- Cu_4 supported on α-cristobalite SiO₂(101) with Si-CH₃ groups at a coverage of 4.9 nm⁻², lowest-energy flat-lying configuration: r2SCAN+rVV10 (remark: the flat form isn't level) shortest Cu-Cu distance in the cluster 2.24 Å, closest contact with a surface H atom 1.90 Å, net Bader charge of the cluster 0.09 e, Σm_Hirshfeld over the cluster atoms (spin only) 0.0 Bohr magnetons, adhesion energy of the cluster to the support, without cluster relaxation energy (positive = attractive) 1.17 eV
- a 4-atom Cu cluster on Si(100)-(2×1), with one NH2 and one H on each dimer, and every NH2 on the same side of the row, lowest flat-lying form: r2SCAN+rVV10 (remark: may include a change of the surface itself; an atom lies within the surface) shortest Cu-Cu distance in the cluster 2.35 Å, closest contact with a surface H atom 1.79 Å, Σm_Hirshfeld over the cluster atoms (spin only) 0.0 Bohr magnetons, adhesion energy of the cluster to the support, without cluster relaxation energy (positive = attractive) 5.52 eV
- Cu_2 on single-layer WSe₂, lowest-energy flat-lying configuration: r2SCAN+rVV10 shortest Cu-Cu distance in the cluster 2.29 Å, closest contact with a surface Se atom 2.42 Å, net Bader charge of the cluster 0.28 e, Σm_Hirshfeld over the cluster atoms (spin only) 0.0 Bohr magnetons, adhesion energy of the cluster to the support, without cluster relaxation energy (positive = attractive) 1.34 eV
- adsorbed Cu cluster of size n = 6 on Ru(0001), lowest-energy flat-lying configuration: r2SCAN+rVV10 shortest Cu-Cu distance in the cluster 2.52 Å, closest contact with a surface Ru atom 2.49 Å, net Bader charge of the cluster 0.14 e, Σm_Hirshfeld over the cluster atoms (spin only) 0.0 Bohr magnetons, adhesion energy of the cluster to the support, without cluster relaxation energy (positive = attractive) 12.29 eV
- a 2-atom Cu cluster on bare Si0.5Ge0.5(100), with buckled dimers (p(2×2)), lowest flat-lying form: r2SCAN+rVV10 shortest Cu-Cu distance in the cluster 2.39 Å, closest contact with a surface Si atom 2.28 Å, net Bader charge of the cluster 0.12 e, Σm_Hirshfeld over the cluster atoms (spin only) 0.0 Bohr magnetons, adhesion energy of the cluster to the support, without cluster relaxation energy (positive = attractive) 4.59 eV
- 5-atom Cu cluster on hydroxylated monoclinic HfO2(-111), with 2.3 terminal OH and 2.3 bridging OH per nm², lowest-energy flat-lying configuration: r2SCAN+rVV10 (remark: the flat form isn't level) shortest Cu-Cu distance in the cluster 2.27 Å, closest contact with a surface O atom 1.95 Å, net Bader charge of the cluster 0.22 e, Σm_Hirshfeld over the cluster atoms (spin only) 0.7 Bohr magnetons, adhesion energy of the cluster to the support, without cluster relaxation energy (positive = attractive) 4.37 eV
- a 6-atom Cu cluster on bare hexagonal La2O3(0001), lowest flat-lying form: r2SCAN+rVV10 shortest Cu-Cu distance in the cluster 2.33 Å, closest contact with a surface O atom 1.91 Å, net Bader charge of the cluster -0.03 e, Σm_Hirshfeld over the cluster atoms (spin only) 0.0 Bohr magnetons, adhesion energy of the cluster to the support, without cluster relaxation energy (positive = attractive) 4.78 eV
- adsorbed Cu cluster of size n = 3 on Ir(111), lowest-energy flat-lying configuration: r2SCAN+rVV10 shortest Cu-Cu distance in the cluster 2.52 Å, closest contact with a surface Ir atom 2.50 Å, net Bader charge of the cluster 0.61 e, Σm_Hirshfeld over the cluster atoms (spin only) 0.0 Bohr magnetons, adhesion energy of the cluster to the support, without cluster relaxation energy (positive = attractive) 7.99 eV
- Cu_5 on single-layer MoSe₂, lowest-energy flat-lying configuration: r2SCAN+rVV10 shortest Cu-Cu distance in the cluster 2.34 Å, closest contact with a surface Se atom 2.35 Å, net Bader charge of the cluster 0.43 e, Σm_Hirshfeld over the cluster atoms (spin only) 0.6 Bohr magnetons, adhesion energy of the cluster to the support, without cluster relaxation energy (positive = attractive) 3.04 eV
- adsorbed Cu cluster of size n = 6 on Ag(111), most stable isomer not lying flat on the surface: r2SCAN+rVV10 shortest Cu-Cu distance in the cluster 2.36 Å, closest contact with a surface Ag atom 2.51 Å, net Bader charge of the cluster 0.17 e, Σm_Hirshfeld over the cluster atoms (spin only) 0.0 Bohr magnetons, adhesion energy of the cluster to the support, without cluster relaxation energy (positive = attractive) 7.30 eV
- Cu5 cluster adsorbed on clean TiC(100), lowest-energy flat-lying configuration: r2SCAN+rVV10 shortest Cu-Cu distance in the cluster 2.35 Å, closest contact with a surface C atom 1.90 Å, net Bader charge of the cluster 0.24 e, Σm_Hirshfeld over the cluster atoms (spin only) 0.3 Bohr magnetons, adhesion energy of the cluster to the support, without cluster relaxation energy (positive = attractive) 8.65 eV
- Cu_4 on clean rutile TiO₂(110), lowest-energy flat-lying configuration: r2SCAN+rVV10 (remark: depends on the slab's thickness) shortest Cu-Cu distance in the cluster 2.26 Å, closest contact with a surface O atom 1.91 Å, net Bader charge of the cluster 0.79 e, Σm_Hirshfeld over the cluster atoms (spin only) 0.0 Bohr magnetons, adhesion energy of the cluster to the support, without cluster relaxation energy (positive = attractive) 4.25 eV